Relaxed structures from a DFT study of these cases:
- Sb in place of one Ti atom 0.2 Å below the TiN(100) surface
- Sb in place of one Ti atom 2.2 Å below the TiN(100) surface
- Sb in place of one Ti atom 4.2 Å below the TiN(100) surface

They can include metastable forms, forms that only their symmetry keeps from distorting, and reference structures, such as a clean host or a free molecule. Many lattices were held, and may come from another functional. Learned potentials proposed many of the starting structures, and made any amorphous part.

A slab (48 N, 1 Sb and 47 Ti atoms), relaxed in rev-vdW-DF2 with the first 32 atoms held:
96
Lattice="8.4645 0 0 0 8.4645 0 0 0 24.1" pbc="T T F"
N 0 0 5.5
Ti 2.116 0 5.5
N 4.232 0 5.5
Ti 6.348 0 5.5
Ti 0 2.116 5.5
N 2.116 2.116 5.5
Ti 4.232 2.116 5.5
N 6.348 2.116 5.5
N 0 4.232 5.5
Ti 2.116 4.232 5.5
N 4.232 4.232 5.5
Ti 6.348 4.232 5.5
Ti 0 6.348 5.5
N 2.116 6.348 5.5
Ti 4.232 6.348 5.5
N 6.348 6.348 5.5
Ti 0 0 7.616
N 2.116 0 7.616
Ti 4.232 0 7.616
N 6.348 0 7.616
N 0 2.116 7.616
Ti 2.116 2.116 7.616
N 4.232 2.116 7.616
Ti 6.348 2.116 7.616
Ti 0 4.232 7.616
N 2.116 4.232 7.616
Ti 4.232 4.232 7.616
N 6.348 4.232 7.616
N 0 6.348 7.616
Ti 2.116 6.348 7.616
N 4.232 6.348 7.616
Ti 6.348 6.348 7.616
Ti 6.35 0.004 9.724
N 2.115 2.115 9.74
Ti 4.233 2.114 9.724
N 6.348 2.118 9.738
Ti 8.462 2.114 9.723
Ti 2.114 4.233 9.724
N 4.232 4.232 9.737
Ti 6.348 4.231 9.727
N 8.464 4.233 9.741
N 2.118 6.348 9.739
Ti 4.231 6.348 9.727
N 6.35 6.35 9.706
Ti 0.004 6.35 9.724
Ti 2.114 8.462 9.723
N 4.233 8.464 9.741
N 8.463 8.462 9.741
N 6.347 0 11.827
N 4.233 2.114 11.812
N 8.46 2.115 11.816
N 2.114 4.233 11.812
N 6.345 4.235 11.831
N 0 6.347 11.827
N 4.235 6.345 11.831
Ti 6.341 6.341 11.794
N 2.115 8.46 11.816
Ti 4.231 0.007 11.869
Ti 2.11 2.11 11.875
Ti 6.351 2.124 11.867
Ti 0.007 4.231 11.869
Ti 4.226 4.226 11.865
Ti 2.124 6.351 11.867
Ti 8.463 8.463 11.872
Ti 4.232 2.121 13.906
Ti 8.457 2.12 13.92
Ti 2.121 4.232 13.906
N 6.348 6.347 13.918
Ti 8.374 6.345 13.948
Ti 6.345 8.373 13.948
Ti 2.121 8.457 13.92
N 2.108 2.108 13.966
N 6.348 2.125 13.97
N 4.228 4.227 13.972
N 8.457 4.239 13.969
Ti 6.333 4.324 13.953
N 2.125 6.348 13.97
Ti 4.324 6.333 13.953
N 4.239 8.457 13.969
N 8.457 8.457 13.972
Ti 4.277 0.048 15.936
Ti 2.074 2.074 15.932
Ti 6.384 2.114 15.933
Ti 0.048 4.277 15.936
Ti 2.114 6.383 15.933
Ti 8.42 8.419 15.941
N 6.343 0.119 16.044
Ti 4.12 4.12 15.973
N 0.119 6.343 16.044
N 4.221 2.092 16.113
N 8.442 2.11 16.106
N 2.092 4.221 16.113
N 6.365 4.215 16.096
N 4.216 6.364 16.097
N 2.11 8.442 16.106
Sb 5.704 5.702 17.488

A slab (48 N, 1 Sb and 47 Ti atoms), relaxed in rev-vdW-DF2 with the first 32 atoms held:
96
Lattice="8.4645 0 0 0 8.4645 0 0 0 24.1" pbc="T T F"
N 0 0 5.5
Ti 2.116 0 5.5
N 4.232 0 5.5
Ti 6.348 0 5.5
Ti 0 2.116 5.5
N 2.116 2.116 5.5
Ti 4.232 2.116 5.5
N 6.348 2.116 5.5
N 0 4.232 5.5
Ti 2.116 4.232 5.5
N 4.232 4.232 5.5
Ti 6.348 4.232 5.5
Ti 0 6.348 5.5
N 2.116 6.348 5.5
Ti 4.232 6.348 5.5
N 6.348 6.348 5.5
Ti 0 0 7.616
N 2.116 0 7.616
Ti 4.232 0 7.616
N 6.348 0 7.616
N 0 2.116 7.616
Ti 2.116 2.116 7.616
N 4.232 2.116 7.616
Ti 6.348 2.116 7.616
Ti 0 4.232 7.616
N 2.116 4.232 7.616
Ti 4.232 4.232 7.616
N 6.348 4.232 7.616
N 0 6.348 7.616
Ti 2.116 6.348 7.616
N 4.232 6.348 7.616
Ti 6.348 6.348 7.616
N 0 0 9.74
Ti 2.116 0 9.719
N 4.233 0 9.74
Ti 6.348 0.003 9.727
Ti 0 2.116 9.719
N 2.116 2.116 9.737
Ti 4.232 2.116 9.719
N 6.348 2.116 9.739
N 0 4.233 9.74
Ti 2.116 4.232 9.719
N 4.233 4.233 9.74
Ti 6.348 4.229 9.727
Ti 0.003 6.348 9.727
N 2.116 6.348 9.739
Ti 4.229 6.348 9.727
N 6.348 6.348 9.71
N 4.234 2.116 11.811
N 8.463 2.116 11.811
N 2.116 4.234 11.811
N 6.348 4.236 11.822
N 4.236 6.348 11.822
Ti 6.348 6.348 11.807
N 8.461 6.348 11.822
N 2.116 8.462 11.811
N 6.349 8.461 11.822
Ti 0.006 0.005 11.869
Ti 4.227 0.005 11.869
Ti 2.116 2.116 11.873
Ti 6.348 2.116 11.871
Ti 0.005 4.227 11.869
Ti 4.227 4.227 11.869
Ti 2.116 6.348 11.871
Ti 4.254 2.116 13.909
Ti 8.443 2.116 13.909
Ti 2.116 4.254 13.909
Ti 6.349 4.309 13.928
Ti 4.31 6.348 13.928
N 6.349 6.348 13.94
Ti 8.387 6.348 13.928
Ti 2.116 8.442 13.909
Ti 6.349 8.387 13.928
N 0.001 0.001 13.964
N 4.232 0.001 13.964
N 2.116 2.116 13.955
N 6.348 2.116 13.98
N 0.001 4.231 13.964
N 4.232 4.231 13.964
N 2.116 6.348 13.98
Ti 4.182 0.05 15.929
Ti 0.051 0.051 15.929
Ti 2.117 2.116 15.922
Ti 6.348 2.116 15.948
Ti 0.05 4.181 15.929
Ti 4.182 4.182 15.929
Ti 2.117 6.348 15.948
N 6.349 0.005 16.111
N 4.245 2.116 16.119
N 8.452 2.116 16.119
N 2.116 4.244 16.119
N 6.349 4.227 16.111
N 0.005 6.348 16.111
N 4.227 6.348 16.111
N 2.116 8.452 16.119
Sb 6.351 6.349 16.942

A slab (48 N, 1 Sb and 47 Ti atoms), relaxed in rev-vdW-DF2 with the first 32 atoms held:
96
Lattice="8.4645 0 0 0 8.4645 0 0 0 24.1" pbc="T T F"
N 0 0 5.5
Ti 2.116 0 5.5
N 4.232 0 5.5
Ti 6.348 0 5.5
Ti 0 2.116 5.5
N 2.116 2.116 5.5
Ti 4.232 2.116 5.5
N 6.348 2.116 5.5
N 0 4.232 5.5
Ti 2.116 4.232 5.5
N 4.232 4.232 5.5
Ti 6.348 4.232 5.5
Ti 0 6.348 5.5
N 2.116 6.348 5.5
Ti 4.232 6.348 5.5
N 6.348 6.348 5.5
Ti 0 0 7.616
N 2.116 0 7.616
Ti 4.232 0 7.616
N 6.348 0 7.616
N 0 2.116 7.616
Ti 2.116 2.116 7.616
N 4.232 2.116 7.616
Ti 6.348 2.116 7.616
Ti 0 4.232 7.616
N 2.116 4.232 7.616
Ti 4.232 4.232 7.616
N 6.348 4.232 7.616
N 0 6.348 7.616
Ti 2.116 6.348 7.616
N 4.232 6.348 7.616
Ti 6.348 6.348 7.616
N 0 0 9.742
Ti 2.118 0.002 9.722
N 4.232 0 9.731
Ti 6.346 0.002 9.722
Ti 0 2.116 9.732
N 2.117 2.116 9.731
Ti 4.232 2.116 9.683
N 6.348 2.116 9.731
N 0 4.233 9.742
Ti 2.118 4.23 9.722
N 4.232 4.232 9.731
Ti 6.346 4.23 9.722
Ti 0 6.348 9.722
N 2.116 6.348 9.742
Ti 4.232 6.348 9.732
N 6.349 6.348 9.742
N 0 2.116 11.834
Ti 2.055 2.116 11.814
N 4.232 2.116 11.776
Ti 6.409 2.116 11.814
N 2.115 4.234 11.831
N 6.35 4.234 11.831
Ti 4.232 4.293 11.814
N 0 6.348 11.823
N 4.232 6.348 11.834
Ti 4.232 8.404 11.814
N 2.115 8.463 11.831
N 6.35 8.463 11.831
Ti 0 0.01 11.871
Ti 0 4.223 11.871
Ti 2.126 6.348 11.871
Ti 6.339 6.348 11.871
Ti 0 2.116 13.944
Ti 2.062 4.286 13.946
Ti 6.403 4.287 13.946
Ti 0 6.349 13.928
Ti 4.232 6.348 13.944
Ti 2.062 8.41 13.946
Ti 6.403 8.41 13.946
N 0 0 13.984
N 2.073 2.116 14.021
Sb 4.232 2.116 14
N 6.391 2.116 14.021
N 0 4.233 13.984
N 4.232 4.275 14.021
N 2.116 6.348 13.984
N 6.349 6.348 13.984
N 4.232 8.422 14.021
Ti 2.029 2.116 16.03
Ti 6.436 2.116 16.03
Ti 0 4.249 15.978
Ti 4.232 4.32 16.03
Ti 2.099 6.348 15.978
Ti 6.366 6.348 15.978
Ti 0 8.448 15.978
Ti 4.232 8.377 16.03
N 0 6.348 16.148
N 0 2.116 16.186
N 4.232 2.116 16.195
N 2.114 4.235 16.16
N 6.351 4.235 16.16
N 4.232 6.348 16.186
N 2.114 8.462 16.16
N 6.351 8.462 16.16

A slab (48 N, 1 Sb and 47 Ti atoms), relaxed in rev-vdW-DF2 with the first 32 atoms held:
96
Lattice="8.4645 0 0 0 8.4645 0 0 0 24.1" pbc="T T F"
N 0 0 5.5
Ti 2.116 0 5.5
N 4.232 0 5.5
Ti 6.348 0 5.5
Ti 0 2.116 5.5
N 2.116 2.116 5.5
Ti 4.232 2.116 5.5
N 6.348 2.116 5.5
N 0 4.232 5.5
Ti 2.116 4.232 5.5
N 4.232 4.232 5.5
Ti 6.348 4.232 5.5
Ti 0 6.348 5.5
N 2.116 6.348 5.5
Ti 4.232 6.348 5.5
N 6.348 6.348 5.5
Ti 0 0 7.616
N 2.116 0 7.616
Ti 4.232 0 7.616
N 6.348 0 7.616
N 0 2.116 7.616
Ti 2.116 2.116 7.616
N 4.232 2.116 7.616
Ti 6.348 2.116 7.616
Ti 0 4.232 7.616
N 2.116 4.232 7.616
Ti 4.232 4.232 7.616
N 6.348 4.232 7.616
N 0 6.348 7.616
Ti 2.116 6.348 7.616
N 4.232 6.348 7.616
Ti 6.348 6.348 7.616
Ti 2.116 0.072 9.681
Ti 0.001 2.116 9.727
Ti 4.231 2.116 9.727
Ti 2.116 4.16 9.681
Ti 6.348 4.233 9.727
N 2.116 6.348 9.714
Ti 4.305 6.348 9.681
Ti 8.392 6.348 9.681
Ti 6.348 8.463 9.727
N 4.234 0.002 9.751
N 8.463 0.002 9.751
N 2.116 2.116 9.758
N 6.348 2.116 9.751
N 4.234 4.23 9.751
N 8.463 4.23 9.751
N 6.348 6.348 9.758
N 2.116 0.034 11.846
N 0.003 2.116 11.843
N 4.229 2.116 11.843
N 2.116 4.198 11.846
N 6.348 4.235 11.843
N 4.266 6.348 11.846
N 8.431 6.348 11.846
N 6.348 8.462 11.843
Ti 4.291 0.059 11.895
Ti 8.406 0.059 11.895
Ti 2.116 2.116 11.916
Ti 6.348 2.116 11.89
Ti 4.291 4.174 11.895
Ti 8.406 4.174 11.895
Sb 2.116 6.348 11.862
Ti 6.348 6.348 11.916
N 4.235 0.003 14.016
N 8.462 0.003 14.016
Ti 2.116 0.073 14.023
Ti 0.029 2.116 13.962
N 2.116 2.116 13.998
Ti 4.203 2.116 13.962
N 6.348 2.116 14.014
Ti 2.116 4.159 14.023
N 4.235 4.23 14.016
N 8.462 4.23 14.016
Ti 6.348 4.262 13.962
Ti 4.306 6.349 14.023
N 6.348 6.348 13.998
Ti 8.391 6.348 14.023
Ti 6.348 8.435 13.962
N 2.116 6.348 14.095
Ti 4.235 0.003 16
Ti 8.462 0.003 16
Ti 2.116 2.116 16.001
Ti 6.348 2.116 15.983
Ti 4.235 4.229 16
Ti 8.462 4.229 16
Ti 6.349 6.348 16.001
Ti 2.116 6.348 16.069
N 6.348 0.008 16.162
N 4.24 2.116 16.162
N 8.457 2.116 16.162
N 2.116 4.239 16.185
N 6.348 4.224 16.162
N 0.007 6.348 16.185
N 4.225 6.348 16.185
N 2.116 8.457 16.185
